Calculated properties

reaction InCl$_3$(CO)⁺(g) → InCl$_2$(CO)(g) + Cl⁺(g)
functional: ωB97M-V//ωB97X-D3(BJ)
remark: not checked against measurements
dissociation energy at 0 K: 6.20 eV